First-principles data

1. the reaction IrH(PF3)4* → IrH(PF3)3* + PF3* on Si-terminated IrSi(011) (axes b < a < c): optB88-vdW//rev-vdW-DF2 (remark: the same calculation in rev-vdW-DF2 missed its lab check) activation barrier from the adsorbed reactant 0.36 eV, energy of the transition state relative to the gas-phase reactant -0.82 eV
2. Mg at the Σ9 (221)[1-10] symmetric tilt boundary in body-centred cubic Mo, substitutional at Mo site, 3.36 solute atoms/nm²: PBEsol + Landauer transport (remark: the same calculation in r2SCAN missed its lab check on pure metals' clean boundaries; may not be converged) specific resistance added to the clean boundary's 0.205 fΩ m², specific resistance 1.05 fΩ m², mean electron reflection probability 56.5 %, Landauer conductance per area 0.5378 ×10¹⁵ S/m²
3. amorphous Ga-Zn oxide (Ga:Zn = 1:2), O atom (neighbours Ga at 1.80 Å (which has 4 O), Ga at 1.89 Å (4 O), Zn at 1.98 Å (4 O)), defect-free, quenched sample 3, 1 eV broadening, energy scale calibrated to ZnO's measured peak: r²SCAN with a full core hole (remark: not checked against measurements; a learned potential made the glass) peak cross-section of the O K-edge absorption (1st of 2 peaks) 1.22 Mb, peak cross-section of the O K-edge absorption (2nd of 2 peaks) 0.42 Mb
4. polar orthorhombic (Pca21) HfO₂ with N on 1.56% of the anion sites and H on 1.56% of the anion sites, stress-free Hf₃₂O₆₂NH supercell, uniform polarization switching through the Pbcm phase, oxygen passing through the cation planes: r²SCAN+rVV10 (remark: not checked against measurements) switching barrier 161.3 meV per formula unit, energy of the reversed state relative to the start, with the dopants left in place 5.4 meV per formula unit, spontaneous polarization (half the charge switched along c) 67.5 μC/cm²
5. ZrF₄ in amorphous form, reaction Zr* + 4 F* + 4 HBr(g) → Zr vacancy + ZrBr4(g) + 4 HF(g) at a top Zr atom (originally bonded to 6 F), lateral cell area of 1.39 nm²: RPBE//r²SCAN+rVV10 (remark: r2SCAN+rVV10 missed its lab check on which materials etch; one site of one small amorphous model) overall reaction energy per atom removed 2.27 eV
6. a 2-atom Al cluster on bare C54-TiSi2(001), lowest form found, unreacted with the surface: RPBE (remark: the same calculation in r2SCAN+rVV10 missed its lab check; the thin slab distorts; the surface is metastable, as it has a lower form) energy per atom relative to the bulk metal 0.09 eV, binding energy per atom against free atoms (positive if bound) 3.07 eV
7. beta-gallium oxide, Al_Ga-Ca_Ga pair, charge -1, on the Ga site with 6 O at 1.94 to 2.07 Å, atom: O with 1 Ga at 1.80 Å, 1 Al at 1.82 Å and 1 Ca at 2.21 Å, 1.8 Å from the defect: r²SCAN ΔSCF (remark: such values missed their lab check) core-level O 1s binding-energy shift (relative to the same site in the perfect crystal) -1.09 eV, core-level O 1s binding-energy shift (relative to the mean over O's sites in the perfect crystal) -1.32 eV, initial-state part of the O 1s shift (relative to the same site in the perfect crystal) -1.37 eV, final-state (screening) part of the O 1s shift (relative to the same site in the perfect crystal) 0.28 eV
8. Ru (P6$_{3}$/mmc), F-N complex (off-center substitutional F at the Ru site, interstitial N), pair at 2.47 Å in a cell of 96 lattice sites, no bridging host atoms, 3 Ru in the first shell of F, 5 in that of N: r²SCAN change in the relaxation volume on pairing -2.3 Å³, largest displacement of a host atom 0.10 Å, Bader charge of F -0.69 e, shortest F-Ru distance 2.15 Å, displacement of F off the lattice site 0.66 Å, Bader charge of N -0.99 e